tetragonal CaRb₃CsP in P4/nmm, No. 129 by r2SCAN (remark: the magnetic order is undecided) => net moment 0.05 μB per atom
rhombohedral Be₃Ni₅GeSi in R3m, No. 160 by r2SCAN => net moment 0.00 μB per atom
CuPtTe2 in P-3m1 by r2SCAN => net moment 0.00 μB per atom
Ga2Te5 in P4/mcc by r2SCAN+rVV10 => net moment 0.00 μB per atom
cubic CuNiLi₂H₆ in Fm3̄m, No. 225 by r2SCAN => net moment 0.00 μB per atom
Ho5Al4 in P63/mcm by r2SCAN (remark: 4f moments left out) => net moment 0.00 μB per atom
cubic Cu₃Sc₃Sb₄ in I4̄3d, No. 220 by r2SCAN => net moment 0.00 μB per atom
orthorhombic TiNi₂Te₂ in Pmma, No. 51 by r2SCAN (remark: the magnetic order is undecided) => net moment 0.00 μB per atom